We ran DFT-r2SCAN on S on O's site next to Sr on Hf's site in monoclinic HfO2 (P21/c) (in its lowest form at each charge) (remark: not checked against measurements) and found that its lowest eigenvalue of the elastic dipole tensor in charge state +2, with the Fermi level at the VBM (positive for lattice expansion) is 16.8 eV, its middle eigenvalue of the elastic dipole tensor, charge state +2, EF at the valence band maximum (positive for lattice expansion) is 26.6 eV and its largest eigenvalue of the defect force-dipole tensor at charge +2, with the Fermi level at the valence band edge (positive when the defect expands the lattice) is 30.8 eV.
When an iron–cadmium defect pair (Fe(Ga)–Cd(Ga)) in hexagonal gallium(III) nitride (charge-state-specific ground-state geometry) is calculated with DFT-HSE06 (remark: not checked against measurements), the lowest principal elastic dipole moment at charge 0 (positive sign: defect expands the lattice) is 6.5 eV, the middle principal value of the elastic dipole tensor Pij at q = 0 (positive = expands the crystal) is 12.0 eV and the maximum eigenvalue of the elastic dipole tensor Pij for q = 0 (positive = expansive) is 12.2 eV.
We ran DFT-HSE06 on a vacancy–tin defect pair (V(Ga)–Sn(Ga)) in zinc blende gallium(III) arsenide (F-43m) (charge-state-specific ground-state geometry) and found that its lowest eigenvalue of the elastic dipole tensor in charge state -1, with the Fermi level at the VBM (positive for lattice expansion) is -5.7 eV, its middle eigenvalue of the elastic dipole tensor, charge state -1, EF at the valence band maximum (positive for lattice expansion) is -0.6 eV and its largest eigenvalue of the defect force-dipole tensor at charge -1, with the Fermi level at the valence band edge (positive when the defect expands the lattice) is 0.3 eV.
We ran DFT-HSE06 on Mg on Si's site next to interstitial H in alpha-quartz SiO2 (P3221) (in its lowest form at each charge) (remark: the supercell may bias an open shell's anisotropy; not checked against measurements) and found that its lowest principal elastic dipole moment at charge 0 (positive sign: defect expands the lattice) is -2.2 eV, its middle principal value of the elastic dipole tensor Pij at q = 0 (positive = expands the crystal) is 5.5 eV and its maximum eigenvalue of the elastic dipole tensor Pij for q = 0 (positive = expansive) is 13.3 eV.
We ran DD-r2SCAN on a germanium–calcium defect pair (Ge(Ga)–Ca(Ga)) in beta-gallium(III) oxide (charge-state-specific ground-state geometry) (remark: not checked against measurements) and found that its lowest principal elastic dipole moment at charge 0 (positive sign: defect expands the lattice) is 10.9 eV, its middle principal value of the elastic dipole tensor Pij at q = 0 (positive = expands the crystal) is 13.6 eV and its maximum eigenvalue of the elastic dipole tensor Pij for q = 0 (positive = expansive) is 16.7 eV.
When a vacancy–calcium defect pair (V(Al)–Ca(Al)) in sapphire (aluminum oxide) (charge-state-specific ground-state geometry) is calculated with DFT-HSE06 (remark: the supercell may bias an open shell's anisotropy; not checked against measurements), the lowest eigenvalue of the elastic dipole tensor in charge state -3, with the Fermi level at the VBM (positive for lattice expansion) is 19.3 eV, the middle eigenvalue of the elastic dipole tensor, charge state -3, EF at the valence band maximum (positive for lattice expansion) is 30.2 eV and the largest eigenvalue of the defect force-dipole tensor at charge -3, with the Fermi level at the valence band edge (positive when the defect expands the lattice) is 41.1 eV.
We ran DFT-HSE06 on a tellurium–gold defect pair (Te(Si)–Au(Si)) in diamond cubic silicon (charge-state-specific ground-state geometry) and found that its lowest principal elastic dipole moment at charge 0 (positive sign: defect expands the lattice) is 4.8 eV, its middle principal value of the elastic dipole tensor Pij at q = 0 (positive = expands the crystal) is 11.4 eV and its maximum eigenvalue of the elastic dipole tensor Pij for q = 0 (positive = expansive) is 13.5 eV.
When a lithium–lithium defect pair (Li(Mg)–Li(Mg)) in periclase (magnesia) (charge-state-specific ground-state geometry) is calculated with DFT-r2SCAN (remark: the pair may not be bound; not checked against measurements), the lowest eigenvalue of the elastic dipole tensor in charge state -2, with the Fermi level at the VBM (positive for lattice expansion) is 1.9 eV, the middle eigenvalue of the elastic dipole tensor, charge state -2, EF at the valence band maximum (positive for lattice expansion) is 2.2 eV and the largest eigenvalue of the defect force-dipole tensor at charge -2, with the Fermi level at the valence band edge (positive when the defect expands the lattice) is 2.2 eV.
When Ti on Si's site next to interstitial H in 4H-SiC (P63mc) (in its lowest form at each charge) is calculated with DD-r2SCAN (remark: not checked against measurements), the lowest eigenvalue of the elastic dipole tensor in charge state +1, with the Fermi level at the VBM (positive for lattice expansion) is 6.1 eV, the middle eigenvalue of the elastic dipole tensor, charge state +1, EF at the valence band maximum (positive for lattice expansion) is 17.6 eV and the largest eigenvalue of the defect force-dipole tensor at charge +1, with the Fermi level at the valence band edge (positive when the defect expands the lattice) is 17.9 eV.
When a substitutional manganese impurity at the indium site in zinc blende indium(III) phosphide (charge-state-specific ground-state geometry) is calculated with DFT-r2SCAN, the lowest principal elastic dipole moment at charge 0 (positive sign: defect expands the lattice) is -7.0 eV, the middle principal value of the elastic dipole tensor Pij at q = 0 (positive = expands the crystal) is -3.0 eV and the maximum eigenvalue of the elastic dipole tensor Pij for q = 0 (positive = expansive) is -3.0 eV.
We ran DFT-r2SCAN on a strontium–carbon defect pair (Sr(Hf)–C(O)) in ordered Hf₀.₅Zr₀.₅O₂ (Pc) (alloy with ordered site occupancies, energetically preferred defect structure taken separately for each charge) (remark: the supercell may bias an open shell's anisotropy; not checked against measurements) and found that its lowest eigenvalue of the elastic dipole tensor in charge state -1, with the Fermi level at the VBM (positive for lattice expansion) is 16.2 eV, its middle eigenvalue of the elastic dipole tensor, charge state -1, EF at the valence band maximum (positive for lattice expansion) is 23.2 eV and its largest eigenvalue of the defect force-dipole tensor at charge -1, with the Fermi level at the valence band edge (positive when the defect expands the lattice) is 28.8 eV.
When a titanium–fluorine defect pair (Ti(Zr)–F(O)) in m-zirconium dioxide (charge-state-specific ground-state geometry) is calculated with DFT-r2SCAN (remark: not checked against measurements), the lowest eigenvalue of the elastic dipole tensor in charge state +1, with the Fermi level at the VBM (positive for lattice expansion) is -11.8 eV, the middle eigenvalue of the elastic dipole tensor, charge state +1, EF at the valence band maximum (positive for lattice expansion) is -5.1 eV and the largest eigenvalue of the defect force-dipole tensor at charge +1, with the Fermi level at the valence band edge (positive when the defect expands the lattice) is -4.2 eV.